{"compound": "rhombohedral Sn3GeSi6", "space_group": "R3m", "method": "GFN1-xTB (tight binding)", "elastic stiffness c44 [GPa]": 23.96, "isotropic Poisson ratio (VRH)": 0.324, "theoretical Vickers hardness (Hv, empirical model) [GPa]": 4.102, "longitudinal sound velocity vl (polycrystalline) [km/s]": 5.115, "polycrystalline shear wave velocity [km/s]": 2.608, "θD from elastic constants [K]": 298.2}
{"compound": "Zn3InAlSeS5", "space_group": "R3", "method": "PET-OMat-S (machine-learned potential)", "elastic stiffness c44 [GPa]": 17.51, "Γ-point frequency of the computational cell's topmost phonon branch [cm^-1]": 419.0, "mixing enthalpy with respect to R3 Zn3InAlSe6 and R3 Zn3InAlS6 [meV/atom]": 1.674, "isotropic Poisson ratio (VRH)": 0.306, "longitudinal sound velocity vl (polycrystalline) [km/s]": 4.236, "polycrystalline shear wave velocity [km/s]": 2.239}
{"compound": "BeHg2ZnS4", "space_group": "P3m1", "method": "PET-OMAD-S (machine-learned potential)", "elastic stiffness c44 [GPa]": 22.78, "isotropic Poisson ratio (VRH)": 0.341, "longitudinal sound velocity vl (polycrystalline) [km/s]": 4.018, "polycrystalline shear wave velocity [km/s]": 1.973, "θD from elastic constants [K]": 240.2}
{"compound": "Co7In", "space_group": "Fm-3m", "method": "DFT (LDA)", "elastic stiffness c44 [GPa]": 134.8, "largest on-site spin moment [Bohr magnetons]": 1.368, "isotropic Poisson ratio (VRH)": 0.322, "longitudinal sound velocity vl (polycrystalline) [km/s]": 5.939, "polycrystalline shear wave velocity [km/s]": 3.045, "θD from elastic constants [K]": 456.0}
{"compound": "rhombohedral LiCsS", "space_group": "R-3m", "method": "PET-OMAD-S (machine-learned potential)", "elastic stiffness c44 [GPa]": 25.54, "isotropic Poisson ratio (VRH)": 0.160, "longitudinal sound velocity vl (polycrystalline) [km/s]": 3.423, "polycrystalline shear wave velocity [km/s]": 2.179, "θD from elastic constants [K]": 226.5}
{"compound": "tetragonal Ag2V3", "space_group": "I4/mmm", "method": "PET-OMat-S (machine-learned potential)", "elastic stiffness c44 [GPa]": 47.29, "isotropic Poisson ratio (VRH)": 0.369, "longitudinal sound velocity vl (polycrystalline) [km/s]": 4.582, "polycrystalline shear wave velocity [km/s]": 2.090, "θD from elastic constants [K]": 282.6}
{"compound": "cubic In2Ir", "space_group": "Fm-3m", "method": "DFT (LDA)", "elastic stiffness c44 [GPa]": 37.50, "isotropic Poisson ratio (VRH)": 0.375, "longitudinal sound velocity vl (polycrystalline) [km/s]": 3.974, "polycrystalline shear wave velocity [km/s]": 1.777, "θD from elastic constants [K]": 218.4}
{"compound": "tetragonal Zn2TiGe", "space_group": "P4/mmm", "method": "PET-MAD-S 1.6 (machine-learned potential)", "elastic stiffness c44 [GPa]": 57.40, "isotropic Poisson ratio (VRH)": 0.277, "longitudinal sound velocity vl (polycrystalline) [km/s]": 5.016, "polycrystalline shear wave velocity [km/s]": 2.787, "θD from elastic constants [K]": 377.3}
{"compound": "cubic AgPdMg2", "space_group": "Fm-3m", "method": "DFT-PBEsol", "elastic stiffness c44 [GPa]": 58.17, "isotropic Poisson ratio (VRH)": 0.339, "longitudinal sound velocity vl (polycrystalline) [km/s]": 4.458, "polycrystalline shear wave velocity [km/s]": 2.203, "θD from elastic constants [K]": 288.7}
{"compound": "tetragonal In4P2AsSb", "space_group": "I-4", "method": "PET-OMat-S (machine-learned potential)", "elastic stiffness c44 [GPa]": 36.00, "isotropic Poisson ratio (VRH)": 0.270, "theoretical Vickers hardness (Hv, empirical model) [GPa]": 3.999, "longitudinal sound velocity vl (polycrystalline) [km/s]": 4.078, "polycrystalline shear wave velocity [km/s]": 2.291, "θD from elastic constants [K]": 245.5}
{"compound": "hexagonal Al2NiRuTi2", "space_group": "P-6m2", "method": "PET-OMat-S (machine-learned potential)", "elastic stiffness c44 [GPa]": 10.86, "isotropic Poisson ratio (VRH)": 0.413, "longitudinal sound velocity vl (polycrystalline) [km/s]": 5.536, "polycrystalline shear wave velocity [km/s]": 2.134, "θD from elastic constants [K]": 295.2}
{"compound": "TaMoW6", "space_group": "P4/mmm", "method": "MACE-MPA-0 (machine-learned potential)", "elastic stiffness c44 [GPa]": 121.4, "isotropic Poisson ratio (VRH)": 0.326, "longitudinal sound velocity vl (polycrystalline) [km/s]": 5.497, "polycrystalline shear wave velocity [km/s]": 2.792, "θD from elastic constants [K]": 367.9}
{"compound": "hexagonal AlCu2Sr", "space_group": "P63/mmc", "method": "PET-OMat-S (machine-learned potential)", "elastic stiffness c44 [GPa]": 10.65, "isotropic Poisson ratio (VRH)": 0.304, "longitudinal sound velocity vl (polycrystalline) [km/s]": 4.239, "polycrystalline shear wave velocity [km/s]": 2.249, "θD from elastic constants [K]": 269.2}
{"compound": "tetragonal W3MoTa", "space_group": "I4mm", "method": "SevenNet-l3i5 (machine-learned potential)", "elastic stiffness c44 [GPa]": 69.17, "isotropic Poisson ratio (VRH)": 0.386, "longitudinal sound velocity vl (polycrystalline) [km/s]": 4.701, "polycrystalline shear wave velocity [km/s]": 2.028, "θD from elastic constants [K]": 268.4}
{"compound": "Nb2W3Al", "space_group": "R-3m", "method": "PET-OMat-S (machine-learned potential)", "elastic stiffness c44 [GPa]": 90.49, "isotropic Poisson ratio (VRH)": 0.293, "longitudinal sound velocity vl (polycrystalline) [km/s]": 5.305, "polycrystalline shear wave velocity [km/s]": 2.868, "θD from elastic constants [K]": 369.4}
{"compound": "tetragonal TaNi", "space_group": "P4/nmm", "method": "SevenNet-l3i5 (machine-learned potential)", "elastic stiffness c44 [GPa]": 67.71, "isotropic Poisson ratio (VRH)": 0.412, "longitudinal sound velocity vl (polycrystalline) [km/s]": 4.727, "polycrystalline shear wave velocity [km/s]": 1.829, "θD from elastic constants [K]": 253.5}
{"compound": "tetragonal GaHg2CuSe4", "space_group": "I-4", "method": "SevenNet-l3i5 (machine-learned potential)", "elastic stiffness c44 [GPa]": 23.01, "isotropic Poisson ratio (VRH)": 0.350, "longitudinal sound velocity vl (polycrystalline) [km/s]": 3.292, "polycrystalline shear wave velocity [km/s]": 1.579, "θD from elastic constants [K]": 177.4}
{"compound": "rhombohedral BiSnTe3", "space_group": "R-3", "method": "DFT (LDA)", "elastic stiffness c44 [GPa]": 15.07, "isotropic Poisson ratio (VRH)": 0.279}
{"compound": "rhombohedral Sc2MgN", "space_group": "R-3m", "method": "MACE-MPA-0 (machine-learned potential)", "elastic stiffness c44 [GPa]": 25.25, "isotropic Poisson ratio (VRH)": 0.244, "longitudinal sound velocity vl (polycrystalline) [km/s]": 6.450, "polycrystalline shear wave velocity [km/s]": 3.752, "θD from elastic constants [K]": 474.8}
{"compound": "ScZrP2", "space_group": "I41/amd", "method": "PET-OMAD-S (machine-learned potential)", "elastic stiffness c44 [GPa]": 39.34, "isotropic Poisson ratio (VRH)": 0.268, "longitudinal sound velocity vl (polycrystalline) [km/s]": 6.762, "polycrystalline shear wave velocity [km/s]": 3.809, "θD from elastic constants [K]": 482.3}
{"compound": "trigonal Bi2TiZr3As2", "space_group": "P3m1", "method": "PET-OMat-S (machine-learned potential)", "elastic stiffness c44 [GPa]": 81.22, "isotropic Poisson ratio (VRH)": 0.282, "longitudinal sound velocity vl (polycrystalline) [km/s]": 4.450, "polycrystalline shear wave velocity [km/s]": 2.450, "θD from elastic constants [K]": 287.6}
{"compound": "AuScS2", "space_group": "R-3m", "method": "MACE-MPA-0 (machine-learned potential)", "elastic stiffness c44 [GPa]": 15.40, "isotropic Poisson ratio (VRH)": 0.347}
{"compound": "WRuSi2", "space_group": "P-6m2", "method": "PET-OMAD-S (machine-learned potential)", "elastic stiffness c44 [GPa]": 184.1, "isotropic Poisson ratio (VRH)": 0.317}
{"compound": "rhombohedral AlGa2Y4", "space_group": "R-3m", "method": "SevenNet-0 (machine-learned potential)", "elastic stiffness c44 [GPa]": 14.25, "isotropic Poisson ratio (VRH)": 0.380, "longitudinal sound velocity vl (polycrystalline) [km/s]": 3.956, "polycrystalline shear wave velocity [km/s]": 1.742, "θD from elastic constants [K]": 196.7}